Calculations on NbPtS4 (P2/m) with GFN1-xTB (tight binding) yield a volume of 16.3 Å³ per atom. Calculations on the (010) surface of Ta2VO6 (C2/m) (7.4 Å film) with CHGNet 0.3.0 (machine-learned potential) yield a surface energy of 0.63 J/m². Calculations on a neutral Ag vacancy in KAgSe (P4/nmm, No. 129) (24-atom simulation cell, with respect to the elemental phases) with SevenNet-l3i5+D3(BJ) (machine-learned potential) yield a formation energy of 0.43 eV. With MACE-MPA-0 (machine-learned potential), we obtain for the (10-10) face of TaRuCo (P6$_3$/mmc, No. 194) (t$_{film}$ = 14.6 Å) a surface energy of 2.77 J/m². Calculations on Cs$_3$Au$_2$Br (P4/mmm, No. 123) with vdW-DF2 yield a mean electron effective mass of 0.33 electron masses. Calculations on Zr$_2$Nb$_2$Fe$_4$AsP$_3$ (Pm, No. 6) with HSE06 (remark: doubtful: it includes the strain energy of another functional's geometry) yield an energy of mixing from ZrNbFe2P2 and ZrNbFe2As2 in the Pmn21 structure of 7.574 meV/atom. Calculations on the (101) face of TaMo$_3$ (P4/nmm, No. 129) (t$_{film}$ = 9.2 Å) with r²SCAN yield a surface energy of 3.56 J/m². With LDA, we obtain for a film, in (001) orientation, of CsF$_2$ (~11 Å thick) (remark: doubtful: the average over energy may be far from the value at the Fermi level itself, and can even change the other way) a density of states within about 0.2 eV of the Fermi level of 0.721 states/eV per atom. Calculations on a neutral O interstitial defect in Ga$_6$N$_2$PAs$_3$ (P1, No. 1) (24-atom simulation cell, with respect to the elemental phases) with MACE-MPA-0 (machine-learned potential) yield a formation energy of -1.97 eV. Calculations on a neutral O interstitial defect in Ag$_2$RhBr$_6$ (P-31m, No. 162) (27-atom simulation cell, with respect to the elemental phases) with LDA yield a formation energy of 0.28 eV. Calculations on a neutral S-on-Se antisite (site 7 of 7) in Ti2Sn2SSe7 (P3m1) (36-atom cell, from the pure elements) with PET-OMat-S (machine-learned potential) (remark: doubtful: it includes the strain energy of another functional's geometry) yield a formation energy of -0.17 eV. With HSE06, we obtain for KAlS$_2$ (C2/c, No. 15) a calculated band gap of 4.52 eV. Calculations on Sc$_3$Hf$_3$MnTeSe (P-6, No. 174) with MACE-MPA-0 (machine-learned potential) yield a transverse speed of sound in a polycrystal of 2.100 km/s and an elastic Debye temperature of 254.6 K. With PBEsol, we obtain for Mg2Rh2Zn (P4/mbm) a formation energy of -0.37 eV per atom. With r²SCAN, we obtain for the (110) face of B$_2$NP (Pmc2$_1$, No. 26) (t$_{film}$ = 12.5 Å) an electron affinity of 4.06 eV. With r²SCAN, we obtain for KNaMnH$_6$ (F-43m, No. 216) a volume of 12.9 Å³ per atom. With mBEEF, we obtain for the (110) face of TiTe$_4$ (P4/mcc, No. 124) (t$_{film}$ = 9.1 Å) an ionization potential of 4.97 eV. With LDA, we obtain for the (100) surface of Pb4SnSSe4 (I4/m) (9.5 Å film) an electron affinity of 3.84 eV. With HSE06, we obtain for Mo substituting for Ti (site 1 of 2) in HfTi2VN4 (P4mm) (1 in 8) a density of states within about 0.4 eV of the Fermi level of 0.367 states/eV per atom. With LDA, we obtain for the (101) surface of tetragonal scheelite BiVO4 (I41/a) (4.7 Å film) an ionization potential of 6.89 eV. With PET-OMAD-S (machine-learned potential), we obtain for NbMo (P4/nmm) a shear modulus (Hill average) of 61.36 GPa, a Young's modulus (Hill average) of 167.0 GPa, an elastic constant C11 of 277.6 GPa, an elastic constant C12 of 185.8 GPa, an elastic constant C13 of 139.6 GPa and an elastic constant C33 of 316.4 GPa. With PBEsol, we obtain for the (001) face of YbAuIn$_2$ (Cmcm, No. 63) (t$_{film}$ = 7.5 Å) a surface energy of 1.05 J/m². Calculations on a neutral Hf vacancy in HfCoAl5 (P4/mmm) (28-atom cell) with PBEsol yield a density of states within about 0.4 eV of the Fermi level of 0.338 states/eV per atom. With PET-OMAD-S (machine-learned potential), we obtain for Pd$_8$AgGa$_2$ (C2/m, No. 12) a lowest optical phonon at the zone centre (negative if imaginary) of 77.89 cm⁻¹.